{"compound": "MgMn2Si4O12", "space_group": "P-1", "method": "r2SCAN+U+rVV10", "exfoliation energy excluding the vdW contribution [meV Å⁻²]": 3}
{"compound": "HfNb9C2P7SBr", "space_group": "R3m", "method": "r2SCAN+D4", "exfoliation energy excluding the vdW contribution [meV Å⁻²]": 15.9}